DFT results

We ran GGA-PBEsol on LiSc2BiO6 [R3] and found that its shear modulus (Hill average) is 56.27 GPa, its Young's modulus (Hill average) is 144.7 GPa, its elastic constant C11 is 206.3 GPa, its elastic constant C12 is 93.73 GPa, its elastic constant C13 is 63.16 GPa and its elastic constant C33 is 169.4 GPa.
When LuGaB2O6 [R-3] is calculated with PET-OMAD-S (machine-learned potential), the shear modulus (Hill average) is 68.68 GPa, the Young's modulus (Hill average) is 178.4 GPa, the highest zone-centre vibration of the computed cell is 1206 cm⁻¹, the energy of mixing from LuBO3 and GaBO3 in the R-3c structure is -5.089 meV/atom, the Poisson's ratio (Hill average) is 0.299 and the longitudinal speed of sound in a polycrystal is 6.310 km/s.